Simulation summary

Compound, Symmetry, Method, Mean Bader basin volume (N) [Å³], Mean Bader basin volume (H) [Å³], Mean Bader basin volume (Zn) [Å³], Mean Bader basin volume (C) [Å³], Mean Bader basin volume (Cl) [Å³]
C₁₈H₁₄Cl₂N₂Zn, P1̄, r²SCAN+rVV10, 13.6, 6.3, 11.4, 10.6, 34.2